DFT results

compound & symmetry & system & experiment & method & remark & result \\
\hline
Sr2HfSnO6 & #87 & - & - & GGA-PBEsol & doubtful & reciprocal of the direction-averaged inverse hole effective mass 2.078 m₀ \\
TaSiC2 & #156 & with +1.5% equibiaxial strain parallel to (0001) in the ordered crystal's frame & - & PW91 & - & D(E) averaged from about 0.4 eV below to about 0.4 eV above E_F 0.246 states/eV per atom \\
Pd2Pt2SiGe3 & #6 & - & - & DFT-LDA & - & formation enthalpy -0.52 eV/atom \\
Hf2Zr2S5Se3 & #8 & - & - & PBE+D3(BJ) & - & volume 22.8 Å^3/atom \\
GeSiO4 & Cmmm & neutral Ge vacancy, 24-atom cell, from the pure elements & - & PET-OMat-S (machine-learned potential) & - & E_form 10.25 eV \\
zinc-blende CdS & #216 & (110) face, 10.3 Å thick film & CdS (phase not stated): ionisation energy = 6.7 eV (single crystal, (110) face, 1x1 surface) & SCAN & - & ionization potential 6.23 eV \\
Mg2ZnO3 & #12 & neutral missing Mg atom (site 1 of 3), 36-atom supercell, referenced to the pure elements & - & MACE-MPA-0 (machine-learned potential) & - & E_form 5.60 eV \\
L10 NiFe & #123 & (110) face, 10.5 Å thick film & - & EAM (force field) & - & surface energy 1.90 J/m² \\
AlB3N4 & P-4m2 & Hg substituting for B (site 2 of 2), 16.7% Hg & - & PBE+D3(BJ) & doubtful: the moment doesn't fit the electron count, so bands are partly filled on this k-mesh & total magnetic moment per cell 0.566 Bohr magnetons; largest local spin magnetic moment μ_spin 0.128 Bohr magnetons \\
Li2Pt3B & #212 & (001) face, 10.1 Å thick film & - & GGA-PBEsol & - & surface energy 1.65 J/m² \\
ScIn3N4 & #221 & Zr atom occupying a Sc lattice site, 1 out of 4 & - & GGA-PBEsol & - & cell length a 4.626 Å; average distance from the dopant site to its 6 nearest neighbors 2.282 Å; ΔV/V (per-atom volumes) 1.460 % \\
Ag3Au2Bi & #155 & - & - & PET-OMat-S (machine-learned potential) & - & single-crystal elastic constant C44 21.74 GPa; ω_max(Γ) of the simulation cell 137.8 cm-1; energy of mixing ΔE_mix (reference states: Au5Bi and Ag5Bi, both in space group R32) -22.39 meV per atom \\
ZrC & - & (001) film, about 9 Å thick, with Ti for the outermost Zr & - & GGA-PBE & - & mean nearest-neighbour (NN) spacing 2.171 Å; distance between the outermost atomic planes 6.842 Å; substituent–host nearest-neighbor distance in the film 2.083 Å \\
Zn2STe & #160 & - & - & HSE06@PBE & - & calculated minimum direct energy gap 1.064 eV \\
Y2O3 & #167 & La atom occupying an Y lattice site, 1 out of 12 & - & SevenNet-l3i5 (machine-learned potential) & - & substitutional energy 0.34 eV \\
GeTe & - & (100) film, about 12 Å thick, with Sn for the outermost Ge & - & GGA-PBEsol & - & mean nearest-neighbour (NN) spacing 2.890 Å; distance between the outermost atomic planes 9.044 Å; substituent–host nearest-neighbor distance in the film 2.920 Å \\